Computed values

Task: estimate the ωB97X-D3(BJ) result for gaseous Si(OMe)3(OCH2CF3)⁺ (doublet, cation of: trimethoxy(2,2,2-trifluoroethoxy)silane).
Answer: maximum Hirshfeld spin population on a single methoxide ligand 0.86 and Hirshfeld spin population on the 2,2,2-trifluoroethoxo ligand 0.00